Calculated properties

Al2CrV3O12 in C2/m | r2SCAN+U | formation energy per atom -2.63 eV atom⁻¹
GeSiS4 in I-4 | r2SCAN+rVV10 | formation energy per atom -0.58 eV atom⁻¹